DFT-r2SCAN gives In12RuV3O28 in Imm2 (element: Ru) a principal EFG component Vzz at Ru of -9.01 10²¹ V/m², an asymmetry parameter of the electric field gradient at the ruthenium site of 0.20, a quadrupole coupling of ¹⁰¹Ru of 100.24 MHz and a frequency of ¹⁰¹Ru's highest NQR line of 29.83 MHz.